Within transition-state theory on optB88-vdW//r2SCAN+rVV10, the reaction O-H* + Ru(tmm)(CO)3 → O-Ru(CO)3(tmm·H)* (Ru(tmm)(CO)3 = tricarbonyl(trimethylenemethane)ruthenium) on silicon (100)-(2×1) surface in which every dimer carries one OH group and one hydrogen atom (OH always on the same side of the row) (surface cell area 1.18 nm², p = 10 Pa) (remark: r2SCAN+rVV10 missed its lab check on sticking probabilities) is found to have an Arrhenius parameter Ea for the rate constant from the adsorbed state at 250 °C of 0.90 eV, a log10(k/s⁻¹) from the adsorbed state at 250 °C of 3.6, a log10 of the backward rate constant (s⁻¹) at 250 °C of 3.8 and a log10 of the site-normalised forward rate (s⁻¹) at 250 °C, reverse step neglected of -4.1.